Calculated properties

[DFT-r2SCAN] IrTeSe2 (space group P1): electrons per atom (filled shells, Se 4p) = 4.2, band centre from the Fermi level (filled shells, Se 4p) = -4.20 eV
[DFT-r2SCAN] Sr2Cu2In (space group Immm): electrons per atom (filled shells, Cu 3d) = 9.8, band centre from the Fermi level (filled shells, Cu 3d) = -2.83 eV, electrons per atom (filled shells, In 5s) = 1.6, band centre from the Fermi level (filled shells, In 5s) = -5.34 eV, electrons per atom (filled shells, In 5p) = 3.3, band centre from the Fermi level (filled shells, In 5p) = -1.56 eV
[DFT-r2SCAN] Au4AlSn5 (space group C2/m): electrons per atom (filled shells, Au 5d) = 9.6, band centre from the Fermi level (filled shells, Au 5d) = -5.30 eV, electrons per atom (filled shells, Al 3p) = 2.2, band centre from the Fermi level (filled shells, Al 3p) = -4.77 eV, electrons per atom (filled shells, Sn 5s) = 1.7, band centre from the Fermi level (filled shells, Sn 5s) = -6.87 eV
[DFT-r2SCAN] LaRh4Ga6 (space group P-6m2): electrons per atom (filled shells, Ga 4s) = 1.1, band centre from the Fermi level (filled shells, Ga 4s) = -6.67 eV, electrons per atom (filled shells, Ga 4p) = 1.9, band centre from the Fermi level (filled shells, Ga 4p) = -3.67 eV
[DFT-r2SCAN] Ca2MgAu3Zn4 (space group P-4m2): electrons per atom (filled shells, Au 5d) = 9.8, band centre from the Fermi level (filled shells, Au 5d) = -5.03 eV, electrons per atom (filled shells, Zn 3d) = 10, band centre from the Fermi level (filled shells, Zn 3d) = -7.60 eV
[DFT-r2SCAN] Zn2AlAsO6 (space group C2/c): electrons per atom (filled shells, As 4p) = 1.2, band centre from the valence band top (filled shells, As 4p) = -5.54 eV, electrons per atom (filled shells, O 2p) = 5.2, band centre from the valence band top (filled shells, O 2p) = -2.86 eV
[DFT-r2SCAN] Pu5Pb4 (space group P63/mcm): electrons per atom (filled shells, Pu 6d) = 2.2, band centre from the Fermi level (filled shells, Pu 6d) = -2.44 eV, electrons per atom (filled shells, Pu 5f) = 5.4, band centre from the Fermi level (filled shells, Pu 5f) = -1.08 eV, electrons per atom (filled shells, Pb 6s) = 1.3, band centre from the Fermi level (filled shells, Pb 6s) = -8.63 eV
[DFT-r2SCAN] SrZnCr2O8 (space group R-3): electrons per atom (filled shells, Zn 3d) = 9.9, band centre from the valence band top (filled shells, Zn 3d) = -3.95 eV, electrons per atom (filled shells, Cr 3d) = 3.9, band centre from the valence band top (filled shells, Cr 3d) = -3.71 eV, electrons per atom (filled shells, O 2p) = 4.8, band centre from the valence band top (filled shells, O 2p) = -2.23 eV
[r2SCAN+rVV10] AcSBr (space group P21/c): electrons per atom (filled shells, Ac 6d) = 1.7, electrons per atom (filled shells, Ac 5f) = 0.4, band centre from the valence band top (filled shells, Ac 5f) = -1.86 eV, electrons per atom (filled shells, S 3p) = 4.6, band centre from the valence band top (filled shells, S 3p) = -1.25 eV, electrons per atom (filled shells, Br 4p) = 5.3
[r2SCAN+rVV10] Ra2Cu2PaSe5 (space group C2/m): electrons per atom (filled shells, Cu 3d) = 9.7, band centre from the valence band top (filled shells, Cu 3d) = -3.11 eV, electrons per atom (filled shells, Pa 6d) = 2.7, electrons per atom (filled shells, Pa 5f) = 1.8, band centre from the valence band top (filled shells, Pa 5f) = -1.81 eV, electrons per atom (filled shells, Se 4p) = 4.9
[r2SCAN+rVV10] Sr5As3 (space group P63/mcm): electrons per atom (filled shells, As 4s) = 1.8, band centre from the Fermi level (filled shells, As 4s) = -10.31 eV, electrons per atom (filled shells, As 4p) = 4.9, band centre from the Fermi level (filled shells, As 4p) = -2.27 eV
[DFT-r2SCAN] Ba2Eu2ZnPtO8 (space group Pnma): electrons per atom (filled shells, Zn 3d) = 9.9, band centre from the valence band top (filled shells, Zn 3d) = -5.42 eV, electrons per atom (filled shells, Pt 5d) = 7.6, band centre from the valence band top (filled shells, Pt 5d) = -3.66 eV, electrons per atom (filled shells, O 2p) = 5.0, band centre from the valence band top (filled shells, O 2p) = -2.62 eV
[DFT-r2SCAN] Y2Cu2Ga3 (space group C2/m): electrons per atom (filled shells, Ga 4p) = 2.5, band centre from the Fermi level (filled shells, Ga 4p) = -2.89 eV
[DFT-r2SCAN] TaNb2Rh3 (space group P4/mmm): electrons per atom (filled shells, Ta 5d) = 3.8, band centre from the Fermi level (filled shells, Ta 5d) = -2.74 eV, electrons per atom (filled shells, Nb 4d) = 4.1, band centre from the Fermi level (filled shells, Nb 4d) = -2.43 eV, electrons per atom (filled shells, Rh 4d) = 8.2, band centre from the Fermi level (filled shells, Rh 4d) = -3.04 eV
[DFT-r2SCAN] BaNd2PtO5 (space group P4/mbm): electrons per atom (filled shells, Ba 5p) = 5.9, band centre from the valence band top (filled shells, Ba 5p) = -12.12 eV, electrons per atom (filled shells, Nd 5d) = 1.3, band centre from the valence band top (filled shells, Nd 5d) = -3.35 eV, electrons per atom (filled shells, Pt 5d) = 8.3, band centre from the valence band top (filled shells, Pt 5d) = -2.54 eV
[DFT-r2SCAN] Yb4Ru7Sb6 (space group Im-3m): electrons per atom (filled shells, Yb 5d) = 2.1, electrons per atom (filled shells, Yb 4f) = 13.5, band centre from the Fermi level (filled shells, Yb 4f) = -0.81 eV, electrons per atom (filled shells, Ru 4d) = 7.5, band centre from the Fermi level (filled shells, Ru 4d) = -2.00 eV, electrons per atom (filled shells, Sb 5s) = 1.3
[DFT-r2SCAN] BaRh3Ga2 (space group P6/mmm): electrons per atom (filled shells, Ba 5p) = 5.9, band centre from the Fermi level (filled shells, Ba 5p) = -12.96 eV, electrons per atom (filled shells, Rh 4d) = 8.5, band centre from the Fermi level (filled shells, Rh 4d) = -1.99 eV, electrons per atom (filled shells, Ga 4s) = 1.2, band centre from the Fermi level (filled shells, Ga 4s) = -6.78 eV
[DFT-r2SCAN] Cu5Ge2 (space group R3m): electrons per atom (filled shells, Cu 3d) = 9.7, band centre from the Fermi level (filled shells, Cu 3d) = -3.47 eV, electrons per atom (filled shells, Ge 4s) = 1.6, band centre from the Fermi level (filled shells, Ge 4s) = -9.02 eV, electrons per atom (filled shells, Ge 4p) = 3.4, band centre from the Fermi level (filled shells, Ge 4p) = -3.97 eV
[r2SCAN+rVV10] C11H11F3O4 (space group C2): electrons per atom (filled shells, C 2p) = 2.5, band centre from the valence band top (filled shells, C 2p) = -5.41 eV, electrons per atom (filled shells, H 1s) = 0.6, band centre from the valence band top (filled shells, H 1s) = -5.86 eV, electrons per atom (filled shells, O 2p) = 4.6, band centre from the valence band top (filled shells, O 2p) = -4.23 eV
[DFT-r2SCAN] Y2Pd2Al (space group Immm): electrons per atom (filled shells, Y 4d) = 1.9, band centre from the Fermi level (filled shells, Y 4d) = -2.31 eV, electrons per atom (filled shells, Pd 4d) = 9.3, band centre from the Fermi level (filled shells, Pd 4d) = -3.69 eV, electrons per atom (filled shells, Al 3p) = 2.5, band centre from the Fermi level (filled shells, Al 3p) = -2.39 eV
[DFT-r2SCAN] Ca2ZrTiAs4 (space group P2/m): electrons per atom (filled shells, Zr 4d) = 2.8, electrons per atom (filled shells, Ti 3d) = 2.7, band centre from the Fermi level (filled shells, Ti 3d) = -2.40 eV, electrons per atom (filled shells, As 4s) = 1.7, band centre from the Fermi level (filled shells, As 4s) = -10.59 eV, electrons per atom (filled shells, As 4p) = 4.2
[DFT-r2SCAN] Sr2NiCu3Si2 (space group P3m1): electrons per atom (filled shells, Ni 3d) = 9.0, band centre from the Fermi level (filled shells, Ni 3d) = -1.89 eV, electrons per atom (filled shells, Cu 3d) = 9.8, band centre from the Fermi level (filled shells, Cu 3d) = -3.68 eV, electrons per atom (filled shells, Si 3p) = 3.8, band centre from the Fermi level (filled shells, Si 3p) = -3.30 eV
[DFT-r2SCAN] Y2Pd4Zn3 (space group Cmce): electrons per atom (filled shells, Y 4d) = 2.1, band centre from the Fermi level (filled shells, Y 4d) = -2.67 eV, electrons per atom (filled shells, Pd 4d) = 9.4, band centre from the Fermi level (filled shells, Pd 4d) = -3.37 eV, electrons per atom (filled shells, Zn 3d) = 10, band centre from the Fermi level (filled shells, Zn 3d) = -7.40 eV
[r2SCAN+rVV10] LiInHfBr6 (space group P-31c): electrons per atom (filled shells, In 5s) = 1.9, band centre from the valence band top (filled shells, In 5s) = -2.45 eV, electrons per atom (filled shells, In 5p) = 0.8, electrons per atom (filled shells, Hf 5d) = 2.5, electrons per atom (filled shells, Br 4p) = 5.4, band centre from the valence band top (filled shells, Br 4p) = -2.86 eV